Computed values

MgO, (B_Mg–Ti_Mg) defect complex, charge +3, Cs symmetry by DFT-r2SCAN -> average B–O bond length over 3 bonds to the defect B 1.406 angstrom, net spin magnetic moment 0 Bohr magnetons